BaZnSbH (P3m1); r²SCAN; hole mass (in the ab plane) 0.29 m_e; hole mass (along c) 1.7 m_e
KInSbH (R3m, rhombohedral); r²SCAN+rVV10; hole mass (in the ab plane) 0.30 m_e
Si₅H₈Cl₄ (I-4, tetragonal); r²SCAN+rVV10; hole mass (in the ab plane) 1.1 m_e; hole mass (along c) 2.8 m_e
ZrAs₂O₇ (C2/c, monoclinic); r²SCAN; hole mass (along b) 3.3 m_e; hole mass (at 13° from [10−1]) 3.5 m_e; hole mass (at 6° from [101]) 18 m_e
Li₂Ga₂GeS₆ (Fdd2, orthorhombic); r²SCAN; hole mass (along a) 1.0 m_e; hole mass (along c) 1.4 m_e; hole mass (along b) 3.3 m_e
KTb(SeO₄)₂ (P-3, trigonal); r²SCAN; hole mass (in the ab plane) 11 m_e; hole mass (along c) 10 m_e
RbMn₃AlO₈ (Cm, monoclinic); r²SCAN+U; hole mass (along b) 8.7 m_e; hole mass (at 4° from the normal to the ab plane) 20 m_e; hole mass (at 4° from a) 30 m_e
Gd₂CF₂ (P-3m1, trigonal); r²SCAN; hole mass (in the ab plane) 2.4 m_e; hole mass (along c) 27 m_e
Na₄OAt₂ (I4/mmm, tetragonal); r²SCAN+rVV10; hole mass (in the ab plane) 4.5 m_e; hole mass (along c) 8.0 m_e
BiTeI (P63mc); r²SCAN+rVV10; hole mass (in the ab plane) 0.88 m_e; hole mass (along c) 0.90 m_e
MnBr₂·2H₂O (C2/m, monoclinic); r²SCAN+U+rVV10; hole mass (at 2° from c) 1.5 m_e; hole mass (at 2° from the normal to the bc plane) 2.2 m_e
La₄AuO₄I₃ (Amm2, orthorhombic); r²SCAN+rVV10; hole mass (along b) 2.6 m_e; hole mass (along c) 3.6 m_e; hole mass (along a) 5.6 m_e
Cs₄Pu₃O₁₀ (Amm2, orthorhombic); r²SCAN; hole mass (along a) 1.9 m_e
La₂Mn₂O₃Se₂ (I4/mmm, tetragonal); r²SCAN; hole mass (in the ab plane) 1.6 m_e
CsScBr4 (C2/c); r²SCAN+rVV10; hole mass (along b) 2.0 m_e; hole mass (at 10° from c) 2.5 m_e; hole mass (at 10° from the normal to the bc plane) 4.9 m_e
C₅H₁₀N₇NaO₂ (P-1, triclinic); r²SCAN+rVV10; hole mass (at 13° from c) 3.5 m_e; hole mass (at 8° from the normal to the bc plane) 7.1 m_e; hole mass (at 15° from the normal to the ac plane) 23 m_e
C₁₃H₁₀Cl₅NO (P-1, triclinic); r²SCAN+rVV10; hole mass (at 2° from b) 8.8 m_e; hole mass (at 6° from c) 46 m_e
Cs₂V₄O₉ (P4₂/m, tetragonal); r²SCAN+U; hole mass (in the ab plane) 12 m_e
Ru2AsP3 (Pm); r²SCAN; hole mass (at 3° from [10−1]) 0.23 m_e; hole mass (along b) 0.34 m_e; hole mass (at 5° from [101]) 0.52 m_e
SrCuNi₂F₈ (Cmmm, orthorhombic); r²SCAN+U; hole mass (along b) 3.2 m_e
K3V2Br2F5 (I4/mmm); r²SCAN+U; hole mass (in the ab plane) 30 m_e
Cs2ThBr6 (P-3m1); r²SCAN+rVV10; hole mass (in the ab plane) 2.8 m_e; hole mass (along c) 1.9 m_e
C₁₀H₁₂Br₄CuN₂ (C2/c, monoclinic); r²SCAN+rVV10; hole mass (along b) 1.4 m_e; hole mass (along a) 5.0 m_e; hole mass (normal to the ab plane) 20 m_e
(NH4)2C8O4F4 (C2/m); r²SCAN+rVV10; hole mass (along b) 2.7 m_e; hole mass (at 6° from c) 2.9 m_e; hole mass (at 6° from the normal to the bc plane) 11 m_e
BaY₂Si₂S₈ (Cc, monoclinic); r²SCAN; hole mass (at 13° from [10−1]) 4.2 m_e; hole mass (along b) 5.5 m_e; hole mass (at 13° from [101]) 11 m_e
Sr₃LaCr₂O₈ (Amm2, orthorhombic); r²SCAN+U; hole mass (along b) 1.8 m_e; hole mass (along a) 1.8 m_e
Li₅BiO₅ (C2/m, monoclinic); r²SCAN; hole mass (at 2° from c) 0.61 m_e; hole mass (at 2° from the normal to the bc plane) 2.5 m_e; hole mass (along b) 5.0 m_e
ScSe2 (C2/m); r²SCAN; hole mass (along b) 0.23 m_e; hole mass (at 24° from the normal to the ab plane) 0.44 m_e; hole mass (at 24° from a) 2.8 m_e
CsMoSbO₆ (Ima2, orthorhombic); r²SCAN; hole mass (along b) 2.5 m_e; hole mass (along a) 2.5 m_e; hole mass (along c) 4.9 m_e
C6H14N2 (P21/c); r²SCAN+rVV10; hole mass (at 18° from [10−1]) 1.0 m_e; hole mass (at 15° from [101]) 5.6 m_e
Er3CuSnS7 (P63); r²SCAN; hole mass (in the ab plane) 1.0 m_e; hole mass (along c) 2.7 m_e
BaTi₁₀O₂₀ (P-1, triclinic); r²SCAN+U; hole mass (at 5° from a) 8.6 m_e